First-principles data

According to r²SCAN, a neutral O interstitial in FeNi3B4 in Pm (32-atom cell, from the pure elements) (remark: doubtful: it includes the strain energy of another functional's geometry) has a formation energy of 2.82 eV. At the GGA-PBEsol level, L10 CoNi (110) in P4/mmm (5.1 Å thick film) shows a density of states within about 0.2 eV of the Fermi level of 1.544 states/eV per atom, a spin polarisation near the Fermi level of -82.72 % and a largest spin moment on one atom of 1.903 μB.